{"compound": "hexagonal LaIrGe(11-20) slab", "space_group": "P63/mmc", "system": "8.5 Å film", "method": "HSE06 hybrid DFT", "mean density of states in a window of roughly ±0.2 eV centred on EF [states/eV per atom]": 0.431}
{"compound": "trigonal Hf2VN3(10-10) slab", "space_group": "P-3m1", "system": "10.8 Å film", "method": "HSE06 hybrid DFT", "remark": "doubtful", "mean density of states in a window of roughly ±0.2 eV centred on EF [states/eV per atom]": 0.260}